formula	space group	system	functional	remark	result	experiment
Ga2Al3As2P3	Cm, monoclinic	-	PET-OMAD-S (machine-learned potential)	-	B0 75 GPa	-
ordered MoS1.5Te0.5	P3m1, trigonal	neutral Li_i defect, pure-element reservoirs, 36-atom supercell	DFT-LDA	doubtful: it includes the strain energy of another functional's geometry	energy of formation -0.5 eV	-
4H-tin disulfide	P6_3mc, hexagonal	-	PBEsol+D3(BJ)	-	volume per atom 21 Å3/atom	-
Na2La2Sb2O	Imm2, orthorhombic	(100) face, film 11.7 angstroms in thickness	GGA-PBE	-	average nearest-neighbor distance ⟨dNN⟩ 2.702 angstrom; extent of the slab's atomic coordinates along the surface normal 9.651 angstrom; minimum atomic pair distance r_min 2.199 angstrom	-
SnSSe	P3m1, trigonal	P_Se defect (site 2 of 3), 1/12 substitution	PET-OMat-S+D3(BJ) (machine-learned potential)	-	substitution energy E_sub 1.6 eV	-
YNiAl	P-62m, hexagonal	(10-10) face, film 12.1 angstroms in thickness	WC	doubtful: it includes the strain energy of another functional's geometry	specific surface energy 1.8 J/m^2	-
HfZrSnSe6	P3m1	As substituting for Se (site 1 of 6), 1 in 24	optB86b-vdW	doubtful: the moment doesn't fit the electron count, so bands are partly filled on this k-mesh	total spin magnetic moment of the cell 0.889 μB; maximum spin magnetic moment on a single atom 0.160 μB	-
GeBi2Te4	R-3m	sheet, 1 layer	r2SCAN+rVV10	-	theoretical band gap Eg 1.2 eV	bulk GeBi2Te4 (R-3m): band gap 0.2 eV (0 K)
HfWO4	I-4m2, tetragonal	(100) face, film 8.1 angstroms in thickness	vdW-DF-cx	-	work function φ 3.4 eV	-
bronze-phase titanium dioxide	-	(001) face, film 6.3 angstroms in thickness	GGA-PBEsol	-	EA 4.5 eV	TiO2 (rutile, P42/mnm): electron affinity 3.9 eV (approximate)
PtPdTe4	P21/c	(001) surface, 6.6 Å film	r2SCAN meta-GGA	-	ionization potential 4.9 eV	-
Be2YTaSi2	P-3m1	-	GGA-PBEsol	-	volume per atom 14 Å3/atom	-
Pt4Ni4Ge3Si5	Pm, monoclinic	Cu_Ni defect (next to 4 Pt and 6 Si), 1/8 substitution	GGA-PBEsol	-	substitution energy E_sub 1.2 eV	-
vanadium disulfide	P-3m1, trigonal	-	PBE+D3(BJ)	-	heat of formation -1.0 eV/atom	-
InGa2PAs2	Imm2, orthorhombic	(100) face, film 6.1 angstroms in thickness	HSE06@PBE	-	theoretical smallest valence-to-conduction band gap at the same k-point 1.470 eV	-
NaLiNb2O6	R3, rhombohedral	neutral Na_Li defect, 40-atom host supercell	HSE06@PBE	-	theoretical widest band gap in the vicinity of the Fermi level 6.039 eV; theoretical energy gap between occupied and unoccupied states 6.039 eV	-
Fe2VN3	P3m1	Nb substituting for V, 1 in 4	GGA-PBEsol	doubtful	substitution energy E_sub 0.4 eV	-
germanium dioxide	I4_1/amd, tetragonal	N_O defect, 1/20 substitution	GGA-PBEsol	-	total spin magnetic moment of the cell 1 μB; maximum spin magnetic moment on a single atom 0.608 μB	-
HfSnO4	P2_1/c, monoclinic	(010) face, film 9.6 angstroms in thickness	GGA-PBEsol	-	specific surface energy 1.4 J/m^2	-
Ta2NbC3	I4/mmm	-	GGA-PBEsol	-	unit-cell edge length a 3.141 angstrom; c lattice constant 13.36 angstrom	-
Si3Ge2Sn	P3m1	(11-20) surface, 6.1 Å film, hydrogen-capped	RPBE	-	ionization potential 4.7 eV	-
MgGeBr6	-	two-dimensional (2D) nanosheet	HSE06@PBE	-	EA 5.4 eV	-
WMo3N4	P-6m2	-	MACE-MPA-0 (machine-learned potential)	-	B0 429 GPa	-
Li3N	P6/mmm	neutral Li vacancy (2-fold site), 32-atom cell	DFT-LDA	-	maximum spin magnetic moment on a single atom 0.247 μB	-